First-principles data

AgAlTe2 in P-4m2 by PET-OMAD-S (machine-learned potential) → formation energy -0.26 eV per atom
Li4TeSeS4 in C2/m by optB88-vdW → formation energy -0.85 eV per atom
NbRuO4 in Cmmm by mBEEF (remark: doubtful: the cells may be in different spin or electronic states, so their differences needn't come from the stated change) → formation energy -2.04 eV per atom
BaPb3Pt in I4mm by MACE-MPA-0 (machine-learned potential) → formation energy -0.44 eV per atom
AgC2Cs in P42/mmc by LDA (remark: doubtful: it includes the strain energy of another functional's geometry) → formation energy 0.49 eV per atom
GeO6TiZn2 in R3 by PBEsol → formation energy -2.02 eV per atom
InSn2Te3 in P-3m1 by HSE06 (remark: doubtful: it includes the strain energy of another functional's geometry) → formation energy -0.28 eV per atom
CMgN2 in R-3m by PBEsol → formation energy -0.68 eV per atom; vs experiment: formation enthalpy = -61 kcal/mol (298 K)
Al3As4Ca4GaO4 in P1 by HSE06 → formation energy -1.77 eV per atom
CuMoTi in P4/nmm by optPBE-vdW → formation energy -0.16 eV per atom
BiTe2 in C2/m by LDA → formation energy -0.10 eV per atom
Cd4STe3 in Pmn21 by HSE06 → formation energy -0.63 eV per atom
SrScPd2Al in I-4m2 by r2SCAN → formation energy -0.74 eV per atom
Al5AsP2Sb2 in R3m by r2SCAN → formation energy -0.46 eV per atom
B5N4P in Imm2 by PET-OMat-S (machine-learned potential) → formation energy -0.78 eV per atom
AuLuO2 in P63/mmc by N12 → formation energy -2.17 eV per atom
Cl4KRb2Tl in P2/m by MACE-MPA-0 (machine-learned potential) → formation energy -1.82 eV per atom
BC2Zr6 in P-31m by optB88-vdW → formation energy -0.55 eV per atom
In2NSc2 in R-3m by PBEsol → formation energy -1.01 eV per atom
Ag4S5Se3Si2Zn2 in P1 by PBEsol → formation energy -0.46 eV per atom
Al7Zn2 in P-31m by PET-OMat-S (machine-learned potential) → formation energy 0.01 eV per atom
Al2GaN4Sc in Cmmm by PBEsol → formation energy -1.17 eV per atom
Cl4Cs2F2Se in I4/mmm by r2SCAN+D3(BJ)-ATM → formation energy -1.73 eV per atom
CdIn2GeO6 in R3 by WC (remark: doubtful: it includes the strain energy of another functional's geometry) → formation energy -1.54 eV per atom